Si, O_i-N_i complex, charge -1, Cs symmetry, atom: the defect's N, with 3 Si as neighbours by r2SCAN meta-GGA -> on-site force constant along the stiffest axis (all other atoms fixed) 39.8 eV/Å², self-force constant along the middle principal axis with the rest of the lattice frozen 25.3 eV/Å², on-site force constant along the softest direction (all other atoms fixed) 4.21 eV/Å²
AlN, O_N-B_Al complex, charge +1, Cs symmetry, atom: the defect's B, with 3 N as neighbours by r2SCAN meta-GGA -> on-site force constant along the stiffest axis (all other atoms fixed) 26.7 eV/Å², self-force constant along the middle principal axis with the rest of the lattice frozen 26.5 eV/Å², on-site force constant along the softest direction (all other atoms fixed) 17.1 eV/Å²
monoclinic HfO2, Ti_Hf-N_O complex, charge +3, at a 3-fold site of O, C1 symmetry, atom: the defect's N, with 2 O, 1 Ti and 2 Hf as neighbours by r2SCAN meta-GGA (remark: the structure may be metastable in r2SCAN) -> on-site force constant along the stiffest axis (all other atoms fixed) 29.3 eV/Å², self-force constant along the middle principal axis with the rest of the lattice frozen 23.7 eV/Å², on-site force constant along the softest direction (all other atoms fixed) 15.5 eV/Å²
wurtzite GaN (P63mc), vacancy of Ga next to interstitial F, charge -2, Cs symmetry, atom: the defect's F, with 1 N as neighbours by r2SCAN meta-GGA -> on-site force constant along the stiffest axis (all other atoms fixed) 27.4 eV/Å², self-force constant along the middle principal axis with the rest of the lattice frozen 1.75 eV/Å², on-site force constant along the softest direction (all other atoms fixed) 1.52 eV/Å²
α-quartz SiO2 (P3221, #154), H_i-Sn_Si complex, charge +1, C1 symmetry, atom: the defect's H, with 1 O as neighbours by r2SCAN meta-GGA -> on-site force constant along the stiffest axis (all other atoms fixed) 38.3 eV/Å², self-force constant along the middle principal axis with the rest of the lattice frozen 5.23 eV/Å², on-site force constant along the softest direction (all other atoms fixed) 1.43 eV/Å², E_ZP(H) − E_ZP(D) in the harmonic approximation 88 meV
HfZrO4 (Pc, #7), N_i defect, polar orthorhombic phase, Hf and Zr in alternate (001) planes, charge +3, C1 symmetry, atom: the defect's N, with 3 O, 2 Hf and 1 Zr as neighbours by r2SCAN meta-GGA -> on-site force constant along the stiffest axis (all other atoms fixed) 43.8 eV/Å², self-force constant along the middle principal axis with the rest of the lattice frozen 23.3 eV/Å², on-site force constant along the softest direction (all other atoms fixed) 20.4 eV/Å²
alpha-Al2O3, V_Al-N_O complex, charge +4, C1 symmetry, atom: the defect's N, with 3 O as neighbours by r2SCAN meta-GGA -> on-site force constant along the stiffest axis (all other atoms fixed) 89.1 eV/Å², self-force constant along the middle principal axis with the rest of the lattice frozen 55.8 eV/Å², on-site force constant along the softest direction (all other atoms fixed) 15.4 eV/Å²
Si2N2O (Cmc21), C on N's site, charge 0, C1 symmetry, atom: the defect's C, with 3 Si as neighbours by r2SCAN meta-GGA -> on-site force constant along the stiffest axis (all other atoms fixed) 37.8 eV/Å², self-force constant along the middle principal axis with the rest of the lattice frozen 36.2 eV/Å², on-site force constant along the softest direction (all other atoms fixed) 8.43 eV/Å²